Crystal; Symmetry; Method; Remark; ΔH_mix relative to BiF3 (Pm-3m) and BiCl3 (Pm-3m) [meV per atom]
tetragonal Bi2Cl5F; No. 139; DFT (PBE); doubtful: the cell and its end members may not have kept one structure; 15.52